further H atom added to Mo(110) with an existing H coverage of 9.1 atoms nm⁻² (slab cell with a surface area of 1.75 nm²) was studied in RPBE//rev-vdW-DF2 (remark: the same calculation in rev-vdW-DF2 missed its lab check on clean surfaces; the clean surface's cell may differ in width), where its change in adsorption energy relative to the clean surface (positive = weaker binding) equals -0.03 eV.
atomic O adsorbed on Ru(0001) precovered with 10.1 O per nm² (1.59 nm² cell) was studied in rev-vdW-DF2 (remark: this method missed its lab check on clean surfaces; the clean surface's cell may differ in width), where its change in adsorption energy relative to the clean surface (positive = weaker binding) equals 0.79 eV.